Computed values

A neutral Cu vacancy (V_Cu) in MgCu₂SbS₄ (space group I4̄2m) (supercell of 32 atoms) was studied in r²SCAN, where its average nearest-neighbor outward relaxation at the defect site equals 0.022 angstrom and its maximum host-atom displacement equals 0.214 angstrom.
Ba₂HgP₂ (space group Cmc2₁) was studied in PBEsol, where its electron band mass equals 0.16 m₀.